Calculations on TiNAt (Pmmn, #59) with HSE06+D3(BJ) yield an atomic volume of 20.4 Å^3/atom.